{"formula": "ordered PbS0.25Se0.25Te0.5", "sg": "R3m", "case": "+3% biaxial strain in the (0001) plane", "xc": "GFN1-xTB (tight binding)", "energy relative to the unstrained cell [meV/atom]": 11.53, "mean in-plane stress, positive in tension [GPa]": 2.318}